Simulation summary

formula; symmetry; system; theory; density of states within about 0.4 eV of the Fermi energy [states/eV per atom]
InGa2NAs2; Imm2, No. 44; -; r2SCAN; 0.066
W3Mo3Al2; R32, No. 155; Ga_Al, substituted fraction x = 1/8; HSE06; 0.326